Q: What does rev-vdW-DF2//r2SCAN+rVV10 give for the reaction Si-H* + Si2Cl6 → Si-Si(SiCl3)Cl2* + HCl (ligand exchange on a hydrogen-ended surface; SiCl3 = trichlorosilyl) on Si(100)-(2×1)-H with singly H-terminated dimer atoms (surface cell area 1.18 nm²) (remark: not checked against measurements)?
A: The pre-reaction adsorption energy, negative when bound is -0.46 eV, the reaction energy ΔE, separated reactants → separated products is 0.29 eV, the reaction energy at the most stable site found, from separated reactants to separated products is 0.19 eV, the E(adsorbed products) − E(separated reactants), before desorption is 0.30 eV and the desorption energy of the gaseous product is -0.02 eV.

Task: estimate the RPBE//r2SCAN+rVV10 result for initially bare Al(110), after adsorbing 8.9 H per nm² (0.90 nm² cell) (remark: a rebuilt layer, which a real surface needn't reach; r2SCAN+rVV10 missed its lab check on level shifts).
Answer: E_vac − EF 4.58 eV and modification-induced work function change, ΔΦ 0.55 eV